First-principles data

MoOF(ads) → MoO(ads) + F(ads) on the Mo(321) surface was studied in harmonic transition-state theory on optB88-vdW//rev-vdW-DF2 (remark: the same calculation in rev-vdW-DF2 missed its lab check on barriers), where its log10 of the rate constant of the forward reaction in s⁻¹ at 200 °C equals 8.3, its log10 of the rate constant of the forward reaction in s⁻¹ at 300 °C equals 9.1, its log10 of the rate constant of the forward reaction in s⁻¹ at 400 °C equals 9.7 and its log10(k_rev/s⁻¹) at 300 °C, per site at unit coverages equals 4.7.
Within harmonic transition-state theory on RPBE//rev-vdW-DF2, ring opening of adsorbed cyclo[CCHCHCHCHCH] to CHCHCHCCHCH* on Ru(10-11) is found to have a log10 of the rate constant of the forward reaction in s⁻¹ at 200 °C of 2.2, a log10 of the rate constant of the forward reaction in s⁻¹ at 300 °C of 4.1, a log10 of the rate constant of the forward reaction in s⁻¹ at 400 °C of 5.5 and a decadic logarithm of the backward rate coefficient in s⁻¹ at 300 °C of 3.5.